Simulation summary

Compound & System & Functional & Remark & Axial hyperfine parameter b of ⁹¹Zr (defined by A∥ = a + 2b) [MHz] \\
\hline
m-ZrO$_2$ & Pb-for-Zr substitution, charge +1, spin 1/2, about C1 symmetry, nucleus: Zr with 7 O at 2.06 to 2.28 Å, 2.13 Å from the atom with the most spin & r2SCAN on HSE06 geometries & the isotropic part lacks core polarization; in a test radical the isotropic part was over 25% off the all-electron value & 0.35 \\